Computed values

LDA predicts that TiBr₃Cl (C2, monoclinic) (remark: doubtful: it includes the strain energy of another functional's geometry) has an enthalpy of mixing ΔH_mix from the C2/c end members TiCl₄ and TiBr₄ of 2.377 meV/atom.